Computed values

MoP₂ (Cmc2₁, No. 36), (010)-oriented surface, 11.1 Å thick film
functional: PBEsol
surface formation energy: 1.58 J/m2